Simulation summary

With r2SCAN, we obtain for Ag2CaGe2 (100) (No. 139) (slab thickness = 4.3 Å) a work function φ of 3.89 eV. With r²SCAN+D3(BJ), we obtain for a two-dimensional (2D) nanosheet of ordered MoSe0.5S1.5 (No. 6) (1 layer thick) a cleavage energy E_cl of 0.44 J/m^2. With PBEsol, we obtain for a zinc dopant on a copper site (Zn_Cu) in CuKH2 (No. 122) (site fraction 1/8) (remark: doubtful) a substitution energy E_sub of 1.53 eV. Calculations on a neutral sulfur vacancy (V_S) (site 4 of 5) in Sn3ZrS5Se3 (No. 156) (36-atom host supercell) with HSE06+D3 yield a mean outward displacement of first-shell atoms from the defect site of 0.073 Å and a largest displacement of a host atom of 0.620 Å. Calculations on Cu4NiPtCo2 (11-20) (No. 156) (slab thickness = 5.1 Å) with r2SCAN yield a work function φ of 4.58 eV. Calculations on LiTaO3 (Cmcm) with MACE-MPA-0+D3(BJ) (machine-learned potential) yield an enthalpy of formation of -2.70 eV/atom. Experimentally, LiTaO3 (hexagonal, R3c) has a formation enthalpy of -1419.2 kJ/mol, or -2.9418 eV/atom (298 K). Calculations on a neutral Ti vacancy (site 3 of 4) in Ti9VSi6 (P312) (32-atom cell, from the pure elements) with r2SCAN yield a defect formation enthalpy ΔH_f of 3.33 eV. Calculations on Sn4PtS9Se (Cm) with r²SCAN+D3(BJ)+SOC yield an average volume per atom of 22.6 A^3/atom. Calculations on a two-dimensional (2D) nanosheet of PtTe2 (No. 186) (N = 4 layers) with HSE06+D3(BJ) yield a DOS near E_F (about ±0.2 eV) of 0.189 states/eV per atom. With PBEsol, we obtain for a neutral C vacancy in a sheet of CoC4N2H4Cl2 (26-atom cell) (remark: doubtful: the moment doesn't fit the electron count, so bands are partly filled on this k-mesh) a total magnetization of the cell of 3.333 μ_B and a largest atomic spin magnetic moment of 1.383 μ_B. Calculations on a neutral native tellurium interstitial (Te_i) in Mo6CaTe6 (No. 174) (26-atom cell, μ_i = μ_i(pure element)) with r2SCAN yield a defect formation enthalpy ΔH_f of 2.17 eV. With HSE06, we obtain for Zn2BeMgTe4 (11-20) (No. 156) (slab thickness = 4.2 Å) a computed minimum direct band gap of 3.825 eV. With r²SCAN+SOC, we obtain for a neutral gallium-on-nitrogen antisite (Ga_N) (site 1 of 2) in Ga2Hf5N3 (No. 166) (40-atom host supercell) a DOS near E_F (about ±0.4 eV) of 0.336 states/eV per atom. Calculations on a lead dopant on a gallium site (Pb_Ga) in GaIn2NaF6 (No. 225) (site fraction 1/4) with HSE06 yield a substitution energy E_sub of 3.23 eV. Calculations on a film, in (10-10) orientation, of BaO (roughly 8 Å in thickness, outermost Ba sites occupied by Pb) with HSE06 yield an electron affinity (EA) of 2.66 eV. Calculations on CdZn4Se2Te3 (R3m) with r2SCAN yield a hole conductivity effective mass (directional harmonic mean) of 0.302 mₑ. With r2SCAN, we obtain for Ta2Zr3C5 (100) (No. 12) (slab thickness = 9.3 Å) a work function φ of 4.60 eV. Calculations on As2O3 (P21) with HSE12 yield a computed minimum direct band gap of 5.174 eV. Measurements on As2O3 (monoclinic, P21/c) find a band gap of 4.0 eV. Calculations on Sb6Se4Te5 (No. 2) with r²SCAN+D3(BJ) yield a lattice parameter along the a axis of 4.170 Å, a cell length b of 10.49 Å and a cell length c of 10.99 Å. With HSEsol, we obtain for Hg2Cd4Se5Te (No. 156) a computed largest energy gap near the Fermi level of 0.235 eV and a computed gap between the highest occupied and lowest unoccupied levels of 0.235 eV. With r2SCAN, we obtain for the (110) surface of RhAu2Zn3 (P4/mmm) (4.3 Å film) (remark: doubtful) a work function φ of 4.68 eV. Calculations on TiNb3Al8 (Cm) with MACE-MPA-0 (machine-learned potential) yield a polycrystalline shear modulus in the Voigt-Reuss-Hill approximation of 76.40 GPa, a Hill-averaged Young's modulus of 194.9 GPa, a Γ-point frequency of the computational cell's topmost phonon branch of 388.6 1/cm, an energy relative to the composition-weighted average of TiAl2 and NbAl2 in their Cmmm forms of -8.378 meV/atom, a polycrystalline Poisson's ratio ν (Hill average) of 0.275 and a v_L (polycrystal) of 7.254 km/s. With r²SCAN+rVV10, we obtain for Co3RuNb2 (10-10) (No. 194) (slab thickness = 12.4 Å) (remark: doubtful: it includes the strain energy of another functional's geometry) a surface energy per unit area of 2.92 J/m^2. Calculations on ZnCoRhMn (110) (No. 216) (slab thickness = 8.2 Å) with GAM yield a net magnetization of 1.45 Bohr magnetons per atom.